First-principles data

compound  symmetry  case  method  remark  result
hydroxylated β-Ga₂O₃(010) with 5.8 terminal and 5.8 bridging OH/nm²  -  reaction O-H* + Ta(NMe2)5 → O-Ta(NMe2)4* + HNMe2 (first ligand exchange), 1.37 nm² cell  r2SCAN+rVV10  this method missed its lab check on barriers; other bonds change too; the path ends above the lowest product, and the step's own rise may be far lower  energetic span of the reaction path, desorption included (largest rise from any state to a later one) 0.53 eV
cubic cuprous oxide  Pn3̄m  point defect Re_Cu  r2SCAN with HSE06 band edges  such peaks were too low in GaN  photoluminescence peak energy for radiative recombination of a valence-band hole with the defect in charge state 0 1.13 eV
dissociation of adsorbed CH₃CH₂C into adsorbed CH₃CHC and H on Rh(100)  -  -  RPBE//rev-vdW-DF2  -  Ea from the adsorbed reactant 0.74 eV
antipolar orthorhombic (Pbca) ZrO2 with Sr on 3.12% of the cation sites, compensating vacancies on 1.56% of the O sites and uncompensated vacancies on 3.12% of the O sites  -  stress-free, one quasi-random Zr31SrO61 cell  r2SCAN+rVV10  -  effective coordination number (ECN) of Sr 5.7; average first-shell bond length of Sr 2.463 Å; effective coordination number (ECN) of Zr 6.5; average first-shell bond length of Zr 2.145 Å; effective coordination number (ECN) of O 3.4; average first-shell bond length of O 2.145 Å